First-principles data

| Formula | Space group | Case | Method | Remark | Result |
|---|---|---|---|---|---|
| AgGaSeTe | Cc, No. 9 | at 3 GPa | MACE-MPA-0 (machine-learned potential) | - | lowest optical phonon at the zone centre (negative if imaginary) 22.26 cm⁻¹ |
| SrScZn2Ga2 | P-3m1, No. 164 | - | SevenNet-l3i5 (machine-learned potential) | - | energy of formation -0.48 eV/atom |
| SnSi4Ge2C | Pm, No. 6 | - | PET-MAD-S 1.6 (machine-learned potential) | - | transverse speed of sound in a polycrystal 3.539 km/s; elastic Debye temperature 434.1 K |
| Mo3S3Se2Te | P3m1, No. 156 | - | DFT-LDA | doubtful: it includes the strain energy of another functional's geometry | energy of formation -0.79 eV/atom |
| KLi2P | R3m, No. 160 | - | DFT-LDA | - | mean electron mass 0.20 m_e |
| SnSi2Ge | Cm | - | r2SCAN meta-GGA | - | energy of formation 0.09 eV/atom |
| Mo2Cr3Fe | R-3m | -3% uniaxial strain along [11-20] | r2SCAN meta-GGA | - | mean transverse strain 1.053 % |
| ZrSn2 | I4/mcm, No. 140 | - | PET-MAD-S 1.6 (machine-learned potential) | doubtful | energy of formation -0.33 eV/atom |